Computed values

rhombohedral Ge2SnN4 (space group R3m) was studied in DFT (PBE), where its c44 equals 108.0 GPa and its highest phonon frequency at q = 0 for the cell used in the calculation equals 812.8 1/cm.

Within SevenNet-0 (machine-learned potential), rhombohedral ordered Mg0.2Cd0.6Zn0.2Te (space group R3m) is found to have a c44 of 9.78 GPa, a Poisson's ratio (Hill) of 0.360, a longitudinal sound speed in the polycrystalline material of 3.150 km s⁻¹, a v_t (polycrystal) of 1.474 km s⁻¹ and an elastic-constant Debye temperature T_D of 151.6 K.

Within PET-OMat-S (machine-learned potential), GaVGe2 (space group P3m1) is found to have a c44 of 9.93 GPa.

rhombohedral copper aluminum titanium oxide CuAlTi2O6 (space group R3) was studied in DFT (PBE), where its c44 equals 63.47 GPa, its Poisson's ratio (Hill) equals 0.323, its longitudinal sound speed in the polycrystalline material equals 7.831 km s⁻¹, its v_t (polycrystal) equals 4.005 km s⁻¹ and its elastic-constant Debye temperature T_D equals 619.0 K.

Within PET-OMAD-S (machine-learned potential), cubic Li-Ag-Cd compound Li2AgCd (space group F-43m) is found to have a c44 of 29.19 GPa and a Poisson's ratio (Hill) of 0.384.

rhombohedral LiAgTaNbO6 (space group R3) was studied in DFT (PBEsol), where its c44 equals 43.41 GPa, its highest phonon frequency at q = 0 for the cell used in the calculation equals 884.4 1/cm, its alloy formation enthalpy from the R3 parent compounds Li2TaNbO6 and Ag2TaNbO6 equals 18.02 meV per atom, its Poisson's ratio (Hill) equals 0.305, its longitudinal sound speed in the polycrystalline material equals 5.217 km s⁻¹ and its v_t (polycrystal) equals 2.765 km s⁻¹.

Within MACE-MPA-0 (machine-learned potential), tetragonal SrPbSi2O6 (space group P4/mmm) is found to have a c44 of 200.8 GPa and a highest phonon frequency at q = 0 for the cell used in the calculation of 689.6 1/cm.

Ga3Al2PAs4 (space group R3m) was studied in GFN1-xTB (tight binding), where its c44 equals 27.13 GPa, its Poisson's ratio (Hill) equals 0.283 and its empirically predicted hardness H_V equals 4.714 GPa.

tetragonal strontium titanium manganese oxide Sr2TiMnO6 (space group P4/mmm) was studied in SevenNet-l3i5+D3(BJ) (machine-learned potential) (remark: not the ground state), where its c44 equals 99.59 GPa.

Al3InC2O2 (space group P3m1) was studied in SevenNet-0 (machine-learned potential), where its c44 equals 50.65 GPa, its highest phonon frequency at q = 0 for the cell used in the calculation equals 816.8 1/cm, its Poisson's ratio (Hill) equals 0.337, its longitudinal sound speed in the polycrystalline material equals 7.041 km s⁻¹, its v_t (polycrystal) equals 3.494 km s⁻¹ and its elastic-constant Debye temperature T_D equals 498.7 K.

Within SevenNet-l3i5 (machine-learned potential), trigonal Pt-Ni-Al compound PtNiAl3 (space group P3m1) is found to have a c44 of 42.92 GPa, a Poisson's ratio (Hill) of 0.355, a longitudinal sound speed in the polycrystalline material of 5.426 km s⁻¹, a v_t (polycrystal) of 2.572 km s⁻¹ and an elastic-constant Debye temperature T_D of 349.1 K.

trigonal La-Y compound LaY (space group P3m1) was studied in SevenNet-0 (machine-learned potential), where its c44 equals 4.90 GPa, its Poisson's ratio (Hill) equals 0.426, its longitudinal sound speed in the polycrystalline material equals 2.585 km s⁻¹, its v_t (polycrystal) equals 0.928 km s⁻¹ and its elastic-constant Debye temperature T_D equals 96.09 K.

tetragonal Nb-Co-Al compound NbCo2Al (space group P4/mmm) was studied in MACE-MPA-0 (machine-learned potential), where its c44 equals 87.46 GPa, its Poisson's ratio (Hill) equals 0.311, its longitudinal sound speed in the polycrystalline material equals 6.484 km s⁻¹, its v_t (polycrystal) equals 3.394 km s⁻¹ and its elastic-constant Debye temperature T_D equals 480.3 K.

RuIrGaAl (space group P4mm) was studied in PET-OMat-S (machine-learned potential), where its c44 equals 101.3 GPa, its Poisson's ratio (Hill) equals 0.289, its longitudinal sound speed in the polycrystalline material equals 5.451 km s⁻¹, its v_t (polycrystal) equals 2.971 km s⁻¹ and its elastic-constant Debye temperature T_D equals 411.5 K.

Within EAM (force field), hexagonal Co-Ag compound CoAg (space group P6_3/mmc) is found to have a c44 of 41.94 GPa, a Poisson's ratio (Hill) of 0.351, a longitudinal sound speed in the polycrystalline material of 4.702 km s⁻¹, a v_t (polycrystal) of 2.250 km s⁻¹ and an elastic-constant Debye temperature T_D of 310.5 K.

rhombohedral NbSiC2 (space group R3m) was studied in PET-OMat-S (machine-learned potential), where its c44 equals 48.82 GPa, its Poisson's ratio (Hill) equals 0.313, its longitudinal sound speed in the polycrystalline material equals 7.745 km s⁻¹, its v_t (polycrystal) equals 4.040 km s⁻¹ and its elastic-constant Debye temperature T_D equals 580.3 K.

Within MACE-MPA-0 (machine-learned potential), rhombohedral iron cobalt silicide FeCoSi4 (space group R-3m) is found to have a c44 of 42.13 GPa, a Poisson's ratio (Hill) of 0.384, a longitudinal sound speed in the polycrystalline material of 6.705 km s⁻¹, a v_t (polycrystal) of 2.908 km s⁻¹ and an elastic-constant Debye temperature T_D of 415.9 K.

Within PBEsol+D3(BJ), beta-magnesium dichloride (space group P-3m1) is found to have a c44 of 7.52 GPa and a Poisson's ratio (Hill) of 0.255.

trigonal ordered CdSe0.125S0.375Te0.5 (space group P3m1) was studied in Stillinger-Weber (force field), where its c44 equals 24.79 GPa, its highest phonon frequency at q = 0 for the cell used in the calculation equals 341.9 1/cm, its alloy formation enthalpy from the P3m1 parent compounds Cd2SeTe and Cd2STe equals 0.193 meV per atom, its Poisson's ratio (Hill) equals 0.275, its longitudinal sound speed in the polycrystalline material equals 3.854 km s⁻¹ and its v_t (polycrystal) equals 2.148 km s⁻¹.

Within DFT (PBE), NaLiSc2Te4 (space group P4/mmm) is found to have a c44 of 19.54 GPa.

Within EAM (force field), trigonal Co-Cu-Al compound CoCuAl (space group P3m1) (remark: doubtful: it relaxed to a cell whose proportions differ from the given one's by over 8%) is found to have a c44 of 25.58 GPa, a Poisson's ratio (Hill) of 0.338, a longitudinal sound speed in the polycrystalline material of 4.415 km s⁻¹, a v_t (polycrystal) of 2.186 km s⁻¹ and an elastic-constant Debye temperature T_D of 309.8 K.

NiCuAl2 (space group P4/mmm) was studied in PET-OMat-S (machine-learned potential), where its c44 equals 100.3 GPa.

RhCo (space group P-6m2) was studied in PET-OMat-S (machine-learned potential), where its c44 equals 90.14 GPa.

Within MACE-MPA-0 (machine-learned potential), hexagonal zirconium tungsten carbide ZrWC2 (space group P-6m2) is found to have a c44 of 154.4 GPa, a Poisson's ratio (Hill) of 0.299, a longitudinal sound speed in the polycrystalline material of 6.642 km s⁻¹, a v_t (polycrystal) of 3.556 km s⁻¹ and an elastic-constant Debye temperature T_D of 527.8 K.